DFT results

| formula | space group | system | theory | EA [eV] | measured |
|---|---|---|---|---|---|
| anhydrous calcium sulfate (110) | F-43m | 9.1 Å slab | HSE06@PBE | 2.22 | - |
| wurtzite InN | P63mc | (10-10) surface, 6.1 Å film | r2SCAN | 4.49 | InN (P63mc): electron affinity 5.8 eV (approximate value) |